Calculated properties

| crystal | symmetry | method | remark | result |
|---|---|---|---|---|
| Y2Rh2Zn | No. 71 | PET-MAD-S 1.6 (machine-learned potential) | - | shear modulus (Hill average) 33.99 GPa; Young's modulus (Hill average) 92.32 GPa; Poisson's ratio (Hill average) 0.358 |
| Cd3Hg2S2Te3 | No. 160 | PET-OMat-S (machine-learned potential) | - | shear modulus (Hill average) 13.92 GPa; Young's modulus (Hill average) 37.18 GPa; elastic constant C11 59.53 GPa; elastic constant C12 26.75 GPa; elastic constant C13 24.89 GPa; elastic constant C33 66.95 GPa |
| MoPt4 | I4/m | PET-OMat-S (machine-learned potential) | - | shear modulus (Hill average) 100.2 GPa; Young's modulus (Hill average) 266.2 GPa; elastic constant C11 366.6 GPa; elastic constant C12 188.4 GPa; elastic constant C13 214.1 GPa; elastic constant C33 354.6 GPa |
| SrBaCaNSb | Pmmm | PET-OMat-S (machine-learned potential) | - | shear modulus (Hill average) 35.00 GPa; Young's modulus (Hill average) 83.25 GPa; energy of mixing from SrCa2NSb and SrBa2NSb in the P4/mmm structure 35.48 meV/atom; Poisson's ratio (Hill average) 0.189; longitudinal speed of sound in a polycrystal 4.455 km/s; transverse speed of sound in a polycrystal 2.758 km/s |
| IrNi5Zn6 | Cmmm | PET-OMat-S (machine-learned potential) | - | shear modulus (Hill average) 48.24 GPa; Young's modulus (Hill average) 131.4 GPa; Poisson's ratio (Hill average) 0.362; longitudinal speed of sound in a polycrystal 4.771 km/s; transverse speed of sound in a polycrystal 2.218 km/s; elastic Debye temperature 321.4 K |
| Co4Pd3Ni3 | No. 156 | SevenNet-l3i5 (machine-learned potential) | - | shear modulus (Hill average) 62.71 GPa; Young's modulus (Hill average) 169.9 GPa; elastic constant C11 294.6 GPa; elastic constant C12 166.3 GPa; elastic constant C13 119.0 GPa; elastic constant C33 361.4 GPa |
| CuGaGe | F-43m | PET-MAD-S 1.6 (machine-learned potential) | - | shear modulus (Hill average) 32.48 GPa; Young's modulus (Hill average) 86.79 GPa; elastic constant C11 122.6 GPa; elastic constant C12 71.13 GPa; elastic constant C44 37.95 GPa; Poisson's ratio (Hill average) 0.336 |
| Sn2SiN4 | No. 74 | PET-OMAD-S+D3(BJ) (machine-learned potential) | - | shear modulus (Hill average) 137.6 GPa; Young's modulus (Hill average) 339.8 GPa; highest zone-centre vibration of the computed cell 814.8 cm⁻¹; energy of mixing from Si3N4 and Sn3N4 in the Fd-3m structure 113.8 meV/atom; Poisson's ratio (Hill average) 0.235; Vickers hardness (empirical estimate) 20.78 GPa |
| Nb8Co | No. 139 | PET-OMat-S (machine-learned potential) | - | shear modulus (Hill average) 33.10 GPa; Young's modulus (Hill average) 93.49 GPa; elastic constant C11 256.0 GPa; elastic constant C12 132.9 GPa; elastic constant C13 144.0 GPa; elastic constant C33 247.7 GPa |
| Mg2MnGaN4 | No. 31 | PET-OMat-S (machine-learned potential) | - | shear modulus (Hill average) 54.73 GPa; Young's modulus (Hill average) 144.4 GPa; Poisson's ratio (Hill average) 0.320; longitudinal speed of sound in a polycrystal 7.219 km/s; transverse speed of sound in a polycrystal 3.716 km/s; elastic Debye temperature 541.0 K |
| KAsSeO6 | No. 149 | SevenNet-0 (machine-learned potential) | - | shear modulus (Hill average) 33.49 GPa; Young's modulus (Hill average) 85.78 GPa; elastic constant C11 194.9 GPa; elastic constant C12 83.83 GPa; elastic constant C13 18.54 GPa; elastic constant C33 66.40 GPa |
| AuSnSb | No. 61 | PET-MAD-S 1.6 (machine-learned potential) | - | shear modulus (Hill average) 24.06 GPa; Young's modulus (Hill average) 65.62 GPa; Poisson's ratio (Hill average) 0.364; longitudinal speed of sound in a polycrystal 3.431 km/s; transverse speed of sound in a polycrystal 1.588 km/s; elastic Debye temperature 181.2 K |
| Fe2Pd3Ni | No. 12 | EAM (force field) | - | shear modulus (Hill average) 51.27 GPa; Young's modulus (Hill average) 140.0 GPa; Poisson's ratio (Hill average) 0.365; longitudinal speed of sound in a polycrystal 4.860 km/s; transverse speed of sound in a polycrystal 2.242 km/s; elastic Debye temperature 317.5 K |
| LuCuCoAsP | No. 20 | SevenNet-l3i5 (machine-learned potential) | doubtful: it relaxed to a cell whose proportions differ from the given one's by over 8% | shear modulus (Hill average) 19.36 GPa; Young's modulus (Hill average) 54.62 GPa; highest zone-centre vibration of the computed cell 344.1 cm⁻¹; energy of mixing from LuCuCoP2 and LuCuCoAs2 in the I-4m2 structure -4.759 meV/atom; Poisson's ratio (Hill average) 0.411; longitudinal speed of sound in a polycrystal 3.802 km/s |
| Ti5Cu2Ni | I4/mmm | EAM (force field) | - | shear modulus (Hill average) 30.44 GPa; Young's modulus (Hill average) 83.70 GPa; highest zone-centre vibration of the computed cell 350.1 cm⁻¹; Poisson's ratio (Hill average) 0.375; longitudinal speed of sound in a polycrystal 5.158 km/s; transverse speed of sound in a polycrystal 2.308 km/s |
| HfSn4SSe9 | No. 8 | PET-MAD-S 1.6+D3(BJ) (machine-learned potential) | - | shear modulus (Hill average) 19.13 GPa; Young's modulus (Hill average) 48.39 GPa; Poisson's ratio (Hill average) 0.265 |
| silver aluminum ditelluride | No. 31 | SevenNet-0 (machine-learned potential) | - | shear modulus (Hill average) 9.96 GPa; Young's modulus (Hill average) 27.48 GPa; Poisson's ratio (Hill average) 0.379; longitudinal speed of sound in a polycrystal 3.172 km/s; transverse speed of sound in a polycrystal 1.400 km/s; elastic Debye temperature 148.4 K |
| Cd3ZnTe2Se2 | No. 5 | PBEsol | - | shear modulus (Hill average) 17.28 GPa; Young's modulus (Hill average) 46.44 GPa; highest zone-centre vibration of the computed cell 205.2 cm⁻¹; energy of mixing from Cd3ZnTe4 and Cd3ZnSe4 in the I-42m structure 7.770 meV/atom; Poisson's ratio (Hill average) 0.344; longitudinal speed of sound in a polycrystal 3.540 km/s |
| ordered Ta0.75Nb0.25Ru | No. 139 | MACE-MPA-0 (machine-learned potential) | - | shear modulus (Hill average) 61.00 GPa; Young's modulus (Hill average) 167.3 GPa; highest zone-centre vibration of the computed cell 205.3 cm⁻¹; Poisson's ratio (Hill average) 0.371; longitudinal speed of sound in a polycrystal 4.709 km/s; transverse speed of sound in a polycrystal 2.129 km/s |
| CrCo5 | No. 8 | MEAM (force field) | - | shear modulus (Hill average) 68.84 GPa; Young's modulus (Hill average) 185.5 GPa; Poisson's ratio (Hill average) 0.347; longitudinal speed of sound in a polycrystal 5.832 km/s; transverse speed of sound in a polycrystal 2.821 km/s; elastic Debye temperature 423.2 K |
| Na4Cd4AsP3 | P-43m | PBEsol | - | shear modulus (Hill average) 28.56 GPa; Young's modulus (Hill average) 71.77 GPa; highest zone-centre vibration of the computed cell 273.1 cm⁻¹; energy of mixing from NaCdAs and NaCdP in the F-43m structure 2.469 meV/atom; Poisson's ratio (Hill average) 0.256; longitudinal speed of sound in a polycrystal 4.380 km/s |
| Ni2PdSn4 | No. 1 | MACE-MPA-0 (machine-learned potential) | - | shear modulus (Hill average) 38.84 GPa; Young's modulus (Hill average) 102.5 GPa; highest zone-centre vibration of the computed cell 209.1 cm⁻¹; energy of mixing from Ni3Sn4 and Pd3Sn4 in the C2/m structure 11.04 meV/atom; Poisson's ratio (Hill average) 0.320; longitudinal speed of sound in a polycrystal 4.132 km/s |
| Ta6Al7 | No. 166 | EAM (force field) | - | shear modulus (Hill average) 33.71 GPa; Young's modulus (Hill average) 92.86 GPa; elastic constant C11 174.3 GPa; elastic constant C12 105.3 GPa; elastic constant C13 100.0 GPa; elastic constant C33 174.9 GPa |
| Y2Co2Zn | No. 71 | PET-OMat-S (machine-learned potential) | - | shear modulus (Hill average) 31.58 GPa; Young's modulus (Hill average) 84.57 GPa; Poisson's ratio (Hill average) 0.339; longitudinal speed of sound in a polycrystal 4.451 km/s; transverse speed of sound in a polycrystal 2.198 km/s; elastic Debye temperature 278.6 K |
| V6Cr5Al | Immm | SevenNet-l3i5 (machine-learned potential) | - | shear modulus (Hill average) 59.41 GPa; Young's modulus (Hill average) 163.6 GPa; Poisson's ratio (Hill average) 0.377 |
| Zr2Mo3Si4 | No. 14 | MACE-MPA-0 (machine-learned potential) | - | shear modulus (Hill average) 97.11 GPa; Young's modulus (Hill average) 247.9 GPa; Poisson's ratio (Hill average) 0.276; longitudinal speed of sound in a polycrystal 6.822 km/s; transverse speed of sound in a polycrystal 3.793 km/s; elastic Debye temperature 499.9 K |
| AgCdInS3 | No. 8 | PBEsol | - | shear modulus (Hill average) 16.15 GPa; Young's modulus (Hill average) 44.57 GPa; Poisson's ratio (Hill average) 0.380; longitudinal speed of sound in a polycrystal 4.108 km/s; transverse speed of sound in a polycrystal 1.809 km/s; elastic Debye temperature 210.2 K |
| Ni3B | I-4 | SevenNet-0 (machine-learned potential) | - | shear modulus (Hill average) 53.23 GPa; Young's modulus (Hill average) 148.2 GPa; elastic constant C11 270.7 GPa; elastic constant C12 228.1 GPa; elastic constant C13 185.0 GPa; elastic constant C33 316.8 GPa |
| BaSr2CaO4 | No. 123 | HSE06 | - | shear modulus (Hill average) 54.32 GPa; Young's modulus (Hill average) 135.4 GPa; Poisson's ratio (Hill average) 0.247; longitudinal speed of sound in a polycrystal 5.733 km/s; transverse speed of sound in a polycrystal 3.324 km/s; elastic Debye temperature 422.3 K |
| Zn2SnAs3 | No. 9 | PET-MAD-S 1.6 (machine-learned potential) | - | shear modulus (Hill average) 20.33 GPa; Young's modulus (Hill average) 54.71 GPa; Poisson's ratio (Hill average) 0.345; longitudinal speed of sound in a polycrystal 3.975 km/s; transverse speed of sound in a polycrystal 1.932 km/s; elastic Debye temperature 223.8 K |
| Hf2ZrCo4Si4 | Immm | MACE-MPA-0 (machine-learned potential) | - | shear modulus (Hill average) 112.1 GPa; Young's modulus (Hill average) 283.0 GPa; highest zone-centre vibration of the computed cell 409.7 cm⁻¹; energy of mixing from Hf3Co4Si4 and Zr3Co4Si4 in the Immm structure -12.45 meV/atom; Poisson's ratio (Hill average) 0.262; longitudinal speed of sound in a polycrystal 6.390 km/s |
| In3Al3P2As4 | C222 | PBEsol | - | shear modulus (Hill average) 34.40 GPa; Young's modulus (Hill average) 88.26 GPa; Poisson's ratio (Hill average) 0.283; Vickers hardness (empirical estimate) 5.194 GPa |